Q: What does DD-r2SCANH with spin-orbit coupling give for Li<sub>2</sub>HgSiC<sub>2</sub> (I-42d)?
A: The difference between the lowest direct and fundamental band gaps (E<sub>dir</sub> − E<sub>g</sub>) in DD-r2SCANH is 0.00 eV.

Q: What does DFT-PBEsol give for Ca<sub>4</sub>Sb<sub>5</sub> (I4/mmm)?
A: The enthalpy of formation is -0.6 eV/atom.

Task: estimate the r2SCAN+U result for CuMoO<sub>3</sub> (P-1).
Answer: maximum local magnetic moment 0.97 μ_B and spontaneous magnetization 0.20 T

Task: estimate the r2SCANh result for Cs<sub>3</sub>GdSc<sub>2</sub>O<sub>6</sub> (P6<sub>3</sub>/mcm).
Answer: theoretical lowest direct bandgap 3.83 eV, theoretical electronic band gap E<sub>g</sub> with SOC included 3.66 eV, ρ 6.05 g/cm^3 and ΔE vs. competing phases 85 meV/atom

Task: estimate the r2SCAN+U result for RbNiVO<sub>4</sub> (R-3).
Answer: ρ 3.93 g/cm^3 and ΔE vs. competing phases -9 meV/atom

Q: What does r2SCAN+rVV10 give for KCuIn<sub>2</sub>S<sub>4</sub> (I-42m)?
A: The enthalpy of formation is -0.8 eV/atom.

Task: estimate the derived from HSE06, and from the study of doping limits (r2SCAN+rVV10, against HSE06's band edges) result for CuHgInTe<sub>3</sub> (Cm).
Answer: energy difference between the n-type and p-type doping limits 0.46 eV

Task: estimate the DFT-r2SCAN result for RaRhAl<sub>4</sub> (P4/nbm).
Answer: ρ 4.92 g/cm^3, ΔE vs. competing phases 244 meV/atom, cohesive energy E<sub>c</sub> 3.85 eV/atom and Fermi-level density of states 0.45 per eV per atom

Task: estimate the DFT-r2SCAN result for Cs2La2Ti3O10 (I4/mmm).
Answer: theoretical lowest direct bandgap 2.62 eV

Q: What does r2SCAN+rVV10 give for the (001) surface of SrScC3 (C2/m)?
A: The electron work function is 3.2 eV.

Task: estimate the r2SCAN+rVV10 result for Cd<sub>3</sub>Al<sub>2</sub>Sn<sub>3</sub>As<sub>8</sub> (I-43m).
Answer: atomic volume 27 Å^3/atom

Q: What does DFT-r2SCAN give for B3As2P (Cc)?
A: The atomic volume is 13 Å^3/atom.